Computed values

* Na3Fe(PO4)2 (C2/c): r²SCAN+U electron density of states mass 25 m_e, effective density of conduction states at 300 K 3.1e+21 per cm³, distance to the next conduction band of its spin 0.00 eV, hole mass 12 m_e, hole density of states mass 11 m_e, effective density of valence states at 300 K 8.8e+20 per cm³
* Cs3LiCr2Br9 (P-3m1): r²SCAN+U+rVV10 electron density of states mass 0.42 m_e, effective density of conduction states at 300 K 6.8e+18 per cm³, distance to the next conduction band of its spin 0.23 eV, distance to the conduction bottom of the other spin 2.42 eV, hole mass 2.1 m_e, hole density of states mass 2.6 m_e
* K2NaUBr6 (P21/c): r²SCAN+U electron density of states mass 15 m_e, effective density of conduction states at 300 K 1.5e+21 per cm³, distance to the next conduction band of its spin 0.00 eV, distance to the conduction bottom of the other spin 0.22 eV, hole density of states mass 25 m_e, effective density of valence states at 300 K 3.2e+21 per cm³
* barium sulfate (I41/amd): DFT-r2SCAN electron density of states mass 1.9 m_e, effective density of conduction states at 300 K 6.4e+19 per cm³, distance to the next conduction band 0.00 eV, hole mass 2.7 m_e, hole density of states mass 3.6 m_e, effective density of valence states at 300 K 1.7e+20 per cm³
* LiSc2TaO6 (R3): DFT-r2SCAN electron density of states mass 14 m_e, effective density of conduction states at 300 K 1.3e+21 per cm³, distance to the next conduction band 0.05 eV, hole mass 6.0 m_e, hole density of states mass 13 m_e, effective density of valence states at 300 K 1.1e+21 per cm³
* MnSiPO (Pmc21): DFT-r2SCAN electron density of states mass 2.8 m_e, effective density of conduction states at 300 K 1.2e+20 per cm³, distance to the next conduction band of its spin 0.05 eV, hole mass 0.98 m_e, hole density of states mass 2.4 m_e, effective density of valence states at 300 K 9.3e+19 per cm³
* C8H8O14P2Sn4 (P21/c): r²SCAN+rVV10 electron density of states mass 14 m_e, effective density of conduction states at 300 K 1.3e+21 per cm³, distance to the next conduction band 0.00 eV, hole mass 2.6 m_e, hole density of states mass 5.3 m_e, effective density of valence states at 300 K 3.1e+20 per cm³
* Ga2S3 (R-3m): r²SCAN+rVV10 electron density of states mass 0.60 m_e, effective density of conduction states at 300 K 1.2e+19 per cm³, distance to the next conduction band 2.86 eV, hole mass 0.86 m_e, hole density of states mass 4.9 m_e, effective density of valence states at 300 K 2.8e+20 per cm³